Calculations on the (011) surface of Sc3RuRh2Ge3 in Amm2 (ending in ScRhGe over Ru) with DFT-r2SCAN yield a workfunction of 3.8 eV.